Computed values

[PET-OMat-S (machine-learned potential)] TiHfCSi [Pmc2_1], S(C), substituted fraction x = 1/8: substitutional energy = -0.43 eV
[DFT-LDA] InSbTe3 [R3m], nanosheet, 2L (remark: doubtful): density of states N(E) averaged over approximately E_F ± 0.2 eV = 0.122 states/eV per atom
[r²SCAN+rVV10] PdSi(001) surface [Pmmn], 10.0-Å-thick slab: density of states N(E) averaged over approximately E_F ± 0.2 eV = 0.199 states/eV per atom
[PET-MAD-S 1.6+D3(BJ) (machine-learned potential)] SnHfS2Se2 [P2/m], neutral Se(i), 24-atom cell, μ_i = μ_i(pure element): formation enthalpy = 1.43 eV
[WC] Mg3F2Br4 [I4/mmm] (remark: doubtful: it includes the strain energy of another functional's geometry): ΔH_f = -2.12 eV/atom
[GGA-PBEsol] WC-type MoP(11-20) surface, 6.5-Å-thick slab: density of states N(E) averaged over approximately E_F ± 0.2 eV = 0.761 states/eV per atom
[revPBE] GeSiO4 [P21/c], neutral O vacancy (next to 1 Ge and 2 Si), 36-atom cell: theoretical largest spacing between adjacent energy levels near the Fermi level = 2.545 eV, theoretical electronic gap between occupied and empty levels = 2.545 eV
[GGA-PBE] AlTi2C MAX phase: atomic volume = 14.0 Å³/atom
[GGA-PBEsol] CuRhCo6Ta4 [Cm]: density of states N(E) averaged over approximately E_F ± 0.4 eV = 1.273 states/eV per atom, spin polarization near E_F = -8.01 %, maximum local spin moment = 0.883 Bohr magnetons
[PET-OMAD-S (machine-learned potential)] WMo [Cmmm]: ΔH_f = 0.00 eV/atom
[PBEsol+D3(BJ)] SnSiO4 [Pmn21]: theoretical electronic band gap = 2.00 eV
[GGA-PBE] W2NbSi6(001) surface [C2/m], 4.5-Å-thick slab: γ_surf = 2.11 J/m2
[PBEsol+D3(BJ)] Al2PAs [P3m1], Te substituting for P, under +1.2% of biaxial strain in the (0001) plane, 1 in 9: theoretical largest spacing between adjacent energy levels near the Fermi level = 1.603 eV, theoretical electronic gap between occupied and empty levels = 0.000 eV
[RPBE] Sc3ZrHf4Si4Ge4 [Cm]: density of states N(E) averaged over approximately E_F ± 0.4 eV = 0.430 states/eV per atom
[r²SCAN+SOC] WSiC2(11-20) surface [P6_3mc], 7.7-Å-thick slab: workfunction = 4.66 eV
[PET-OMat-S (machine-learned potential)] GaAlPSb [R3m]: ΔH_f = -0.22 eV/atom
[GGA-PBE] ScGaO3 [C2/m]: atomic volume = 12.2 Å³/atom
[GGA-PBE] L12 Ni3Pt [Pm-3m], neutral B(i), 32 atoms/cell: largest host-atom relaxation distance = 0.116 angstrom
[GGA-PBEsol] NbTiGe2(010) surface [Cmmm], 4.7-Å-thick slab: average nearest-neighbour interatomic distance = 2.607 angstrom, height difference between the highest and lowest nuclei in the film = 2.323 angstrom, shortest interatomic contact = 2.592 angstrom
[rVV10] NiCoSi4(101) surface [P4/mmm], 12.3-Å-thick slab (remark: doubtful: it includes the strain energy of another functional's geometry): γ_surf = 1.40 J/m2
[PBE+rVV10L] Sn2TaSe6, nanosheet: density of states N(E) averaged over approximately E_F ± 0.4 eV = 0.253 states/eV per atom
[r²SCAN+rVV10] SnPdTh [F-43m], La(Th), substituted fraction x = 1/8 (remark: doubtful: it includes the strain energy of another functional's geometry): substitutional energy = 0.20 eV
[rev-vdW-DF2] GeBi2Te4 [R3m], nanosheet, 1L (remark: doubtful): EA = 4.43 eV
[MACE-MPA-0 (machine-learned potential)] TiCuAl3 [P3m1], (11-20) surface, 8.3 Å film: γ_surf = 1.22 J/m2